Calculated properties

When Na2SiO3 (sodium metasilicate) (space group Cmc21, #36) is calculated with DFT-PBE, the computed Eg (direct) is 4.370 eV.